Simulation summary

At the PET-OMAD-S (machine-learned potential) level, BaN6 [#11] shows an atomic volume of 15.9 A^3/atom.